First-principles data

Q: What does r2SCAN give for Al2TlKTe4 (Cc)?
A: The heat of formation is -0.76 eV atom⁻¹.

Task: estimate the PBEsol result for InNbS2 (P-6m2).
Answer: electron-phonon resistivity at 300 K 55.6 μΩ-cm